1. CdZn4Se4S (Imm2), (010) surface: r²SCAN+rVV10 electron affinity χ from a semilocal functional 4.30 eV, ionization potential (semilocal DFT) 6.05 eV
2. RuSeS (P213), (100) surface: r²SCAN+rVV10 electron affinity χ from a semilocal functional 4.71 eV, ionization potential (semilocal DFT) 5.49 eV
3. Pb3(BO3)2 (001) (No. 12): r²SCAN+rVV10 electron affinity χ from a semilocal functional 2.21 eV, ionization potential (semilocal DFT) 5.26 eV
4. CsLa2I7 (Cmmm), (130) surface: r²SCAN+rVV10 (remark: about 0.5 eV less on a face of like energy; the crystal distorts in a learned potential) electron affinity χ from a semilocal functional 3.87 eV, ionization potential (semilocal DFT) 6.37 eV
5. Zn4TeSe3 (010) (No. 25): r²SCAN+rVV10 electron affinity χ from a semilocal functional 3.93 eV, ionization potential (semilocal DFT) 5.48 eV
6. SbB3O6 (20-1) (No. 5): r²SCAN+rVV10 electron affinity χ from a semilocal functional 3.52 eV, ionization potential (semilocal DFT) 7.86 eV
7. AgC4N3 (Ima2), (010) surface: r²SCAN+rVV10 electron affinity χ from a semilocal functional 2.52 eV, ionization potential (semilocal DFT) 6.19 eV
8. AgCuInGaTe4 (110) (No. 82): r²SCAN+rVV10 electron affinity χ from a semilocal functional 4.19 eV, ionization potential (semilocal DFT) 4.92 eV
9. RbBiTe2 (10-14) (No. 166): r²SCAN+rVV10 electron affinity χ from a semilocal functional 3.50 eV, ionization potential (semilocal DFT) 4.88 eV
10. AgZnGaSe3 (010) (No. 8): r²SCAN+rVV10 electron affinity χ from a semilocal functional 4.66 eV, ionization potential (semilocal DFT) 5.27 eV
11. pyrochlore scandium pyrogermanate (100): r²SCAN+rVV10 (remark: a learned potential puts a cut that couldn't be used 0.37 J/m² lower) electron affinity χ from a semilocal functional 3.56 eV, ionization potential (semilocal DFT) 7.83 eV
12. CdInPS (01-18) (No. 160): r²SCAN+rVV10 electron affinity χ from a semilocal functional 4.43 eV, ionization potential (semilocal DFT) 5.66 eV
13. rutile SnO2 (P42/mnm), (110) surface: r2SCAN meta-GGA electron affinity χ from a semilocal functional 6.49 eV, ionization potential (semilocal DFT) 8.26 eV [observed: SnO2 (P42/mnm): electron affinity 4.3 eV, ionisation energy 8.6 eV]
14. Ag2HgGeSe3S (11-2) (No. 8): r²SCAN+rVV10 (remark: a learned potential puts a cut that couldn't be used 0.07 J/m² lower) electron affinity χ from a semilocal functional 5.21 eV, ionization potential (semilocal DFT) 5.49 eV
15. CuBe2GaS4 (110) (No. 121): r²SCAN+rVV10 (remark: from the mean of two faces 0.3 eV apart) electron affinity χ from a semilocal functional 3.26 eV, ionization potential (semilocal DFT) 5.73 eV
16. tetradymite-type Sb2Te2Se (0001) (No. 166): r²SCAN+rVV10 electron affinity χ from a semilocal functional 4.24 eV, ionization potential (semilocal DFT) 4.40 eV
17. Zn2SnSiP4 (110) (No. 82): r²SCAN+rVV10 electron affinity χ from a semilocal functional 4.12 eV, ionization potential (semilocal DFT) 5.55 eV
18. MoOF3 (Cmcm), (100) surface: r²SCAN+rVV10 (remark: the crystal distorts in a learned potential) electron affinity χ from a semilocal functional 6.68 eV, ionization potential (semilocal DFT) 6.86 eV
19. Cu2ZnSiSe2S2 (C2), (100) surface: r²SCAN+rVV10 electron affinity χ from a semilocal functional 3.47 eV, ionization potential (semilocal DFT) 4.74 eV
20. Ho3ScO6 (21-34) (No. 148): r2SCAN meta-GGA (remark: 4f levels left out) electron affinity χ from a semilocal functional 0.56 eV, ionization potential (semilocal DFT) 5.63 eV
21. BaIn2Te4 (011) (No. 66): r²SCAN+rVV10 electron affinity χ from a semilocal functional 4.45 eV, ionization potential (semilocal DFT) 5.70 eV
22. Li2NiOF2 (P4/nmm), (001) surface: r²SCAN+rVV10 electron affinity χ from a semilocal functional 1.50 eV, ionization potential (semilocal DFT) 3.95 eV
23. Bi3AlO6 (110) (No. 36): r²SCAN+rVV10 (remark: the crystal distorts in a learned potential) electron affinity χ from a semilocal functional 2.81 eV, ionization potential (semilocal DFT) 5.70 eV
24. half-Heusler zirconium nickel tin (111) (No. 216): r²SCAN+rVV10 (remark: from the mean of two faces 1.1 eV apart; about 0.4 eV more on a face of like energy) electron affinity χ from a semilocal functional 3.53 eV, ionization potential (semilocal DFT) 4.15 eV
25. Hf3GeO8 (001) (No. 121): r2SCAN meta-GGA electron affinity χ from a semilocal functional 2.87 eV, ionization potential (semilocal DFT) 8.07 eV
26. Sn4(CO3)Cl6·H2O (012) (No. 11): r²SCAN+rVV10 electron affinity χ from a semilocal functional 3.13 eV, ionization potential (semilocal DFT) 6.34 eV
27. MgSnF4 (C2), (100) surface: r²SCAN+rVV10 electron affinity χ from a semilocal functional 2.52 eV, ionization potential (semilocal DFT) 6.44 eV
28. ZnBe2Te3 (010) (No. 9): r²SCAN+rVV10 electron affinity χ from a semilocal functional 3.07 eV, ionization potential (semilocal DFT) 5.39 eV
29. PZO (PbZrO3) (No. 38), (100) slab: r²SCAN+rVV10 electron affinity χ from a semilocal functional 2.19 eV, ionization potential (semilocal DFT) 5.25 eV
30. TlAsO2 (010) (No. 9): r²SCAN+rVV10 (remark: a learned potential puts a cut that couldn't be used 0.06 J/m² lower) electron affinity χ from a semilocal functional 2.94 eV, ionization potential (semilocal DFT) 5.54 eV
31. LaAg(CO3)2 (C2/c), (22-1) surface: r²SCAN+rVV10 electron affinity χ from a semilocal functional 2.77 eV, ionization potential (semilocal DFT) 6.38 eV
32. barium fluorapatite (Ba5(PO4)3F), (0001) slab: r²SCAN+rVV10 electron affinity χ from a semilocal functional -0.55 eV, ionization potential (semilocal DFT) 5.28 eV